Computed values

lithium borocarbide [P-6m2, #187] by r²SCAN → formation enthalpy -0.49 eV/atom
ordered GdCoSi0.5Ge2.5 [Amm2, #38] by PBEsol → calculated density 8.070 g/cm^3, mean nearest-neighbor separation 2.402 Å, lattice parameter a 5.939 Å, lattice parameter b 5.933 Å, unit-cell parameter c 9.620 Å, mean nearest-neighbour (NN) separation for silicon 2.165 Å